* HfO2(-111) (monoclinic, hydroxylated, 2.3 terminal OH nm⁻² + 2.3 bridging OH nm⁻²), surface Hf atom (bonded to 6 O, and to F of the adsorbate; 1.8 Å below the adsorbate-free surface's top heavy atom; one of 2 alike) beside intact adsorbed TiF4, surface coverage 0.76 nm⁻²: HSE06 ΔSCF on r2SCAN+rVV10 geometries (remark: its lab check passed, but had no case like this; its calibration, in a metal, may not carry over; less sure for a transition metal in a compound) core-level Hf 4f7/2 binding energy (from the vacuum level of the adsorbate-free surface, calibrated to one measured line) 21.52 eV